DFT results

When P-3m1 Ag2F(01-11) on F-43m CdSe(110), fit 2 is calculated with r2SCAN+rVV10, the shortest film–substrate distance is 2.25 Å and the interfacial dipole is -0.138 eV.
When F-43m BeTe(110) on F-43m GaN(110) is calculated with r2SCAN+rVV10, the ideal work of separation (W_sep) is 1.13 J/m^2, the shortest film–substrate distance is 1.57 Å and the interfacial dipole is 0.345 eV.
When the P-4m2 HgCdTe2(100) [zincblende (110)]/Cc Cu2GeSe3(010) heterointerface is calculated with r2SCAN+rVV10 with HSE06 band edges, the valence band offset ΔE_v (positive if lower in Cu2GeSe3) is -0.240 eV and the conduction band offset ΔE_c (positive if lower in Cu2GeSe3) is -0.291 eV.
When Hf3O8Sn (space group P2) is calculated with r²SCAN, the crystal density is 8.90 g/cm3, the energy above the lowest-energy combination of other phases is 34 meV per atom and the cohesive energy is 7.04 eV atom⁻¹.
We ran r2SCAN+rVV10 on Fd-3m YRh2(100) on Fm-3m LaSe(100) and found that its ideal work of separation (W_sep) is 2.13 J/m^2, its shortest film–substrate distance is 2.42 Å and its Φ(YRh2) − Φ(LaSe) is 2.04 eV.
When Cmcm AgCuS(010) on F-43m InP(110) is calculated with r2SCAN+rVV10 with HSE06 band edges, the valence band offset ΔE_v (positive if lower in InP) is 0.613 eV and the conduction band offset ΔE_c (positive if lower in InP) is 0.360 eV.
When Pmmn TaNi3(100) on P42/mnm MnF2(100) is calculated with r2SCAN+rVV10 with HSE06 band edges (remark: this method failed a lab check: a barrier's change between two metals on one substrate), the φ_Bn is 2.92 eV and the φ_Bp is 1.90 eV.
We ran r2SCAN+rVV10 on F-43m ZnSe(110) on I4_1/amd TiO2(112), fit 2 and found that its ideal work of separation (W_sep) is 0.506 J/m^2, its shortest film–substrate distance is 1.96 Å and its interfacial dipole is -0.144 eV.
We ran r2SCAN+rVV10 with HSE06 band edges on the P2_1/c Ag2SiS3(10-1)/P6_3/mmc WSe2(0001) heterointerface and found that its valence band offset ΔE_v (positive if lower in WSe2) is -1.04 eV and its conduction band offset ΔE_c (positive if lower in WSe2) is 0.0549 eV.
When a Fm-3m Cu(110) contact to R-3m B6P(10-11) is calculated with r2SCAN+rVV10 with HSE06 band edges (remark: this method failed a lab check: a barrier's change between two metals on one substrate), the φ_Bn is 1.65 eV and the φ_Bp is 1.55 eV.
We ran r2SCAN+rVV10 on a HfSSe/SnS van der Waals heterostructure and found that its interlayer adhesion energy is 17.3 meV Å⁻², its interlayer distance is 3.34 Å and its interfacial dipole is 0.226 eV.
When the Mo/InGaAs2(110) interface is calculated with r²SCAN, the interfacial energy γ is 1.34 J/m^2.
We ran r2SCAN+rVV10 on P4_2/mnm MgSb2O6(001) on P4_2/mnm MgF2(100), fit 2 and found that its ideal work of separation (W_sep) is 0.787 J/m^2, its shortest film–substrate distance is 2.05 Å and its interfacial dipole is -1.21 eV.
We ran r2SCAN+rVV10 with HSE06 band edges on the Ia-3 Lu2O3(110)/P4_2/nmc HfO2(100) heterointerface and found that its valence band offset ΔE_v (positive if lower in HfO2) is 0.0830 eV and its conduction band offset ΔE_c (positive if lower in HfO2) is -0.505 eV.
We ran r2SCAN+rVV10 on Fm-3m Al(110) on Fm-3m K2Pt(110), fit 3 and found that its shortest film–substrate distance is 2.41 Å and its interfacial dipole is 2.05 eV.
When the R-3m RbHoSe2(10-14)/P-43m Cu3VS4(110) heterointerface is calculated with r2SCAN+rVV10 with HSE06 band edges (remark: 4f levels left out), the valence band offset ΔE_v (positive if lower in Cu3VS4) is -0.273 eV and the conduction band offset ΔE_c (positive if lower in Cu3VS4) is 0.289 eV.
When P2_1/c Ca3WO6(001) on Pnma CaZrO3(010) is calculated with r2SCAN+rVV10, the ideal work of separation (W_sep) is 2.96 J/m^2, the shortest film–substrate distance is 2.01 Å and the interfacial dipole is -1.03 eV.
When Fm-3m NbN(100) on Cmcm YBO3(100) is calculated with r2SCAN+rVV10, the shortest film–substrate distance is 2.22 Å and the interfacial dipole is 0.420 eV.
When the In0.75Ga0.25As0.9375P0.0625/InAs interface, (001) orientation, at the in-plane lattice constant of InAs is calculated with HSE06 + spin-orbit coupling, the conduction band offset ΔE_c (positive if lower in In0.75Ga0.25As0.9375P0.0625) is -0.0446 eV, the valence band offset ΔE_v (positive if lower in InAs) is 0.0651 eV, the computed band gap of In0.75Ga0.25As0.9375P0.0625 is 0.279 eV and the computed band gap of InAs is 0.300 eV.
We ran r2SCAN+rVV10 on Fm-3m Cu(110) on I4_1/a ZrGeO4(001), fit 3 (remark: this method failed a lab check: work of separation) and found that its ideal work of separation (W_sep) is 1.21 J/m^2.
When the Fm-3m PbS(100)/F-43m AlAs(110) heterointerface is calculated with r2SCAN+rVV10 with HSE06 band edges, the valence band offset ΔE_v (positive if lower in AlAs) is -0.0789 eV and the conduction band offset ΔE_c (positive if lower in AlAs) is -1.62 eV.
When Fm-3m Au(111) on Pm-3m ScPd3(111) is calculated with r2SCAN+rVV10, the ideal work of separation (W_sep) is 3.16 J/m^2, the shortest film–substrate distance is 2.82 Å and the Φ(Au) − Φ(ScPd3) is 0.886 eV.
When the Ibam Ba2ZnBi2(011)/Pmmm KAuO2(011) heterointerface is calculated with r2SCAN+rVV10 with HSE06 band edges, the valence band offset ΔE_v (positive if lower in KAuO2) is 2.93 eV and the conduction band offset ΔE_c (positive if lower in KAuO2) is 0.0585 eV.
We ran r2SCAN+rVV10 on C2/m Ni3Sn4(100) on Pnma ZrPtGe(100), fit 3 and found that its ideal work of separation (W_sep) is 3.82 J/m^2, its shortest film–substrate distance is 2.39 Å and its Φ(Ni3Sn4) − Φ(ZrPtGe) is 0.681 eV.